[ωB97M-V/SMD//B3LYP-D4] aqueous cleavage of the Si-O bond of Si(CH=CH2)(OH)2-OSiH3 (a cluster model of a low-k film or a silane's monolayer) by HF with H3O⁺, 3 further explicit waters, etchant at 1 mol/L, its parts already together, associative path (remark: this method missed its lab check): G_rel of the reactant complex (RC) at 25 °C, with the infinitely separated reactants set to zero = 20.8 kJ mol⁻¹, ΔG‡(TS1) vs. separated reactants (Si–F formation + H transfer, 25 °C) = 61.4 kJ mol⁻¹, ΔG(INT1, adduct) at 25 °C relative to separated reactants = 44.7 kJ mol⁻¹, relative Gibbs energy of TS2 (hydrogen transfer, 25 °C, separated reactants as zero) = 45.0 kJ mol⁻¹, ΔG(separated reactants → adduct Int2) at 25 °C = 38.4 kJ mol⁻¹, Gibbs free energy of the product complex relative to the separated reactants at 25 °C = 9.9 kJ mol⁻¹
[DD-PBE0] V_O in amorphous In-Ga-Zn-O (In:Ga:Zn = 1:1:4 at. ratio), 156-atom sample no. 4, Fermi level at the conduction band minimum, against ½O2 (remark: a learned potential made the glass; not checked against measurements): combined formation (lowest) and long-range migration energy, E_f + E_b, in the +2 charge state = 4.78 eV
[B3LYP-D4/C-PCM] the second intermediate in the aqueous cleavage of the Si-O bond of SiF2-O in the ring SiF2O(SiH2O)3 (a cluster model of SiO2) by water, 3 further explicit waters, in pure water, associative path; at this point: adduct: interatomic distance r(Si-O) for the bond to the departing group = 1.662 Å
[HSE06 (partly with r2SCAN force constants) + T-matrix and Boltzmann transport] zinc-blende gallium arsenide (F-43m), Au_Ga, charge -2, no free-carrier scattering, 1e20 defects/cm³ (remark: the same calculation in r2SCAN missed its lab check on dopants that give free carriers; the defect's scattering is probably a little low; from a small supercell, whose images affect the defect strongly): lattice thermal conductivity suppression (1 − κ_L/κ_L,0) at 300 K = 51 %, defect-induced thermal resistivity at 300 K = 22 m K/kW
[CCSD(T)//ωB97X-D3(BJ)] the gas-phase dissociation CFBr → CBr + F (remark: not checked against measurements): 0 K bond dissociation energy = 4.94 eV
[r2SCAN + T-matrix and Boltzmann transport] zinc-blende Ge0.5Si0.5 (F-43m), Bi_Ge, ordered model, charge +1, no free-carrier scattering, 1e20 defects/cm³ (remark: this method missed its lab check on dopants that give free carriers; the real, disordered material conducts heat much less well): lattice thermal conductivity κ_L at 300 K in the mass-only approximation for defect scattering = 44.0 W/m·K, lattice thermal conductivity at 300 K with defect scattering from force-constant changes only = 101 W/m·K
[RPBE on r2SCAN geometries] NiAl (Pm-3m), Mo on Al's site (remark: not checked against measurements): heat of solution of molybdenum (references: bulk Mo and bulk Al) = 2.19 eV
[CCSD(T)//ωB97X-D3(BJ)] gaseous TaO2, name: tantalum dioxide (remark: not checked against measurements): IP_vert = 8.55 eV, adiabatic ionization energy (AIE) = 8.55 eV, vertical electron affinity EA_v = 2.34 eV, adiabatic electron affinity (EA_a) = 2.41 eV, first VDE of the corresponding monoanion = 2.43 eV
[PBE0-D3(BJ)] gas-phase reaction Zr(NHMe)4 → Zr(NHMe)3 + NHMe (remark: not checked against measurements): bond dissociation enthalpy, ΔH_298 = 364.4 kJ mol⁻¹, molar reaction entropy Δ_rS_m at 298 K and 1 bar = 172 J/(mol K)
[PBEsol ΔSCF on r2SCAN+rVV10 geometries] clean a-InGaZnO4 slab, F atom (bonded to Mo; one of 4 alike) of intact adsorbed MoF6, coverage 0.86 per nm² (remark: its lab check passed, but had no case like this; one small patch, and a learned potential made the glass; partly dissociated, with a bond stretched by over 18%; a bond of the surface opens; less sure, as electrons probably drifted into a level that the hole pulls down): F 1s binding energy (referenced to the vacuum level of the adsorbate-free surface, calibrated to one measured line) = 690.96 eV
[DD-PBE0 on HSE06 geometries] zinc-blende indium phosphide (F-43m), P_i, charge 0, spin 1/2, about Cs symmetry, nucleus: P with 4 In at 2.52 to 2.56 Å, 4.16 Å from the atom with the most spin, mean of 2 alike (remark: the isotropic part lacks core polarization): isotropic component of the phosphorus-31 hyperfine tensor = 27.2 MHz, b(³¹P) (A∥ = a + 2b) = 3.87 MHz
[r2SCAN] ordered Ge0.25Si0.75 (P-4m2), Mg_Ge, an ordered alloy (remark: may be far off, from a poor partition): Bader charge of the Mg atom in charge state -1 = 1.51 e, Bader charge of the Mg atom in charge state -2 = 1.53 e
[r2SCAN] a-InZnO (In:Zn = 1:1), O atom (bonded to 3 In and 1 Zn; 2.71 Å from the defect) at an O vacancy holding one H (charge +1; as H on metal; the missing O was bonded to 3 In and 1 Zn; nearest metals In at 2.0 Å, In at 2.3 Å, In at 2.5 Å, Zn at 2.6 Å and Zn at 2.6 Å) (remark: such values missed their lab check; a learned potential made the glass): ¹⁷O NMR quadrupolar coupling parameter C_Q = 3.20 MHz, quadrupolar asymmetry parameter η_Q = 0.74
[HSE06] wurtzite ZnO (P63mc), N on O's site next to N on O's site, charge -1, spin 1/2, about Cs symmetry, nucleus: Zn with 1 N at 1.93 Å and 3 O at 2.00 to 2.02 Å, 1.93 Å from the atom with the most spin: ⁶⁷Zn quadrupolar coupling constant C_Q = -19.5 MHz, electric field gradient asymmetry parameter = 0.46, spin-up minus spin-down electron count in the atom's Voronoi cell = 0.000 electrons, integrated s spin density inside the atomic PAW sphere = -0.004 electrons, spin-up minus spin-down p occupation in the atom's PAW sphere = -0.001 electrons, N_d↑ − N_d↓ in the atom's PAW sphere = 0.008 electrons
[transition-state theory on rev-vdW-DF2//r2SCAN+rVV10] amorphous TiO2 with 4.1 OH/nm², MoO2Cl2 adsorbed on a full inhibitor layer of ethanol (bound by EtOH + OH* → C2H5O* + H2O; 4.1 per nm²), less one molecule per cell,, 1.46 nm² cell, gas at 10 Pa (remark: not checked against measurements; one patch of a glass that a learned potential made; with estimated vibrations): lg θ_eq for molecular adsorption at 400 °C, with no reactions considered = -4.9
[RPBE//r2SCAN+rVV10] GaF3(01-12) at its sixfold site, reaction Ga* + 3 F* + SiCl4(g) → Ga vacancy + GaF2Cl(g) + SiFCl3(g) at a top Ga atom (originally bonded to 6 F), 2.01 nm² cell (remark: r2SCAN+rVV10 missed its lab check on which materials etch): overall reaction energy, normalised to the number of atoms removed = 1.20 eV
[PBEsol on r2SCAN+rVV10 geometries] Gd_Ga at the 180° domain wall parallel to (10-10) in hexagonal wurtzite GaN, the zigzag inversion boundary IDB*, charge 0, one defect per 99 Å² of wall (remark: not checked against measurements): defect binding energy at the domain wall, where positive values favour binding = 0.120 eV, magnitude of the defect energy difference between the two domains = 0.000 eV
[r2SCAN+rVV10] HF adsorption complex on fully NH-terminated TiN(111), the NH sitting in the following N layer positions, coverage 1.08 per nm², intact (remark: an idealized termination): d_min(H···N) for F-H···N hydrogen bonds donated by the adsorbate = 1.77 Å, largest Δr(F–H) upon adsorption = 0.039 Å
[B2GP-PLYP-D3(BJ)//ωB97X-D3(BJ)] O atom loss from gaseous W(O)H2 to form WH2 (remark: not checked against measurements): 0 K bond dissociation energy = 7.83 eV
[rev-vdW-DF2] decomposition of adsorbed CCHC(C)CHCHCC to adsorbed CCHCCHCHCC and adsorbed atomic carbon on the Ru(0001) surface (remark: not checked against measurements): reaction energy relative to isolated adsorbed species, without coadsorbate interactions = -0.05 eV
[RPBE//r2SCAN+rVV10] bare Co(0001), HfCl4 adsorbed, 0.84 nm² cell (remark: not checked against measurements): E_ads of the molecule (negative = bound) = 0.11 eV
[r2SCAN] threefold-coordinated Si with two C and one N neighbours and an unpaired dangling bond, near the nitrided SiO2/4H-SiC(11-20) interface, 0.6 Å into the 4H-SiC from interface 2, total charge 0, reaction: Si-H → bare Si + H in a nearby bond (remark: one path at one site in one model; the bonds that change differ from those named; the same calculation in HSE06 missed its lab check): forward barrier height = 3.10 eV, E_a,rev = 0.42 eV, reaction energy = 2.68 eV
[ωB97M-V//ωB97X-D3(BJ)] the gas-phase ion-pair formation e⁻ + tBuCHO → (CH3)2CCHO⁺ + CH3⁻ + e⁻, parent molecule: 2,2-dimethylpropanal (remark: not checked against measurements): thermochemical onset at 0 K = 11.25 eV
[rev-vdW-DF2] Si-terminated (021) surface of C49-TiSi2 containing one Pt-on-Ti point defect at a depth of 1.0 Å, axes a < c < b (remark: this method missed its lab check on pure metals; the real surface would probably be partly covered by its own adatoms): substitutional formation energy E_form (Pt supplied by solid platinum, Ti removed to solid titanium) = 0.81 eV, E_segr from a like site at 4.5 Å depth to this site (negative if exothermic) = -1.60 eV